With rev-vdW-DF2, we obtain for SrPbSbI [R3m, rhombohedral] an average electron effective mass of 0.34 m_e.
Calculations on TaVN$_2$ [Imm2, orthorhombic] with MACE-MPA-0 (machine-learned potential) yield a bulk modulus B$_0$ of 315 GPa.
Calculations on K2CdZnP2 [P-6m2] with DFT-PBEsol yield an elastic modulus C$_{33}$ of 39.72 GPa, an elastic modulus C$_{44}$ of 15.79 GPa, a Poisson's ratio from the Hill-averaged bulk and shear moduli of 0.229, an aggregate compressional wave velocity V$_P$ of 4.453 km/s, a polycrystalline transverse sound velocity of 2.639 km/s and an elastic Debye temperature θ$_D$ of 295.3 K.
With DFT-PBE, we obtain for Cu$_6$GaBi [P$\bar{6}$m2, hexagonal] (biaxial ε$_∥$ = +0.5%, (0001) plane) (remark: doubtful) a strain-induced change in total energy of 0.010 meV per atom.
With r2SCAN+D3(BJ), we obtain for MgCd$_2$ZnO$_4$ [P3m1, trigonal] a direction-averaged hole mass m$_h$ (harmonic mean) of 0.586 m_e.
Calculations on ZnHgSSe [R3m, rhombohedral] (-1% strain applied along the [11$\bar{2}$0] axis) with HSE06@PBE yield a calculated band-gap energy of 1.2 eV.
Calculations on MgRuO$_3$ [R$\bar{3}$, rhombohedral] with DFT-PBE yield a density of 5.346 g/cm^3, a nearest-neighbor distance averaged over all atoms of 2.022 Å, a lattice constant a of 5.105 Å, a lattice constant c of 14.32 Å and a mean distance between the ruthenium site and the 6 closest atoms of 2.024 Å.
Calculations on PbFCl-type calcium hydride bromide (+2% biaxial strain parallel to (001), zero out-of-plane strain) with r2SCAN+D3(BJ) yield a strain-induced change in total energy of 4.978 meV per atom and an average in-plane stress (σ$_{xx}$ + σ$_{yy}$)/2 (tensile > 0) of 1.976 GPa.